| compound | symmetry | system | theory | remark | result |
|---|---|---|---|---|---|
| α-cristobalite SiO2(101) with 4.9 single silanols per nm² | - | band of the scissor of CH2 bonded to C and Mo (one mode per cell) at the reacting site after the step O-MoCl4* + AlEt3 → O-MoEtCl3* + AlEt2Cl (earlier: MoCl5 binds at O-H and loses Cl as HCl), 1.6 nm² cell | r2SCAN+rVV10 | such values missed their lab check in r2SCAN+rVV10; the product may have lower forms | harmonic wavenumber 1430 cm-1 |
| PdSi | Pnma, orthorhombic | free-standing [100] NW (diameter 0.45 nm), 6 atoms per repeat, as Pd3Si3 | r²SCAN | not checked against measurements; partly reconstructed from the ideal cut | excess energy over the bulk crystal (0 K) 1.327 eV/atom; excess energy per nominal surface area (0 K) 1.62 J/m² |
| gaseous ReCl | - | name: rhenium monochloride | binary-encounter-Bethe (BEB) theory on G0W0 levels//ωB97X-D3(BJ) | not checked against measurements; a ground state's spin is unsure | peak total electron-impact ionization cross section 10.5 Å²; electron energy at the peak of the ionization cross section 62 eV |
| amorphous ternary oxide containing gallium and zinc in a mole ratio of 2 to 1 | - | Ga atom (with a share of the trapped electrons; neighbours O at 1.90, 1.92 and 1.94 Å; nearest metal Zn at 2.35 Å; 1.39 Å from the defect) at an O vacancy with one H 4.1 Å away (charge -1; as H on metal; the missing O was bonded to 2 Ga and 1 Zn; the metals nearest to the vacant site are Zn at 1.3 Å, Ga at 1.4 Å, Ga at 2.5 Å, Ga at 3.3 Å and Ga at 3.7 Å) | r2SCAN ΔSCF | not checked against measurements; a learned potential made the glass; metals trap two of the electrons; includes a lasting rearrangement of the glass; without the cell's charged background, about 0.2 eV higher per unit of positive charge | core-level Ga 2p binding-energy shift (relative to its element's mean in the defect-free film) -1.02 eV |